Computed values

compound  space group  system  method  mean atomic volume [Å³/atom]
Ca₃SnSe₄  P4/mmm, No. 123  (001)-plane biaxial strain: -0.8%  PBEsol  25.4